- cubic VTi3N4 (110) surface [#221], outermost layer Ti2N2, subsurface TiVN2: DFT-r2SCAN WF 3.22 eV
- orthorhombic NiZr4N2 (100) surface [#63], outermost layer NiZr4N2, subsurface NiZr4N2: DFT-r2SCAN surface energy per unit area 2.30 J m⁻²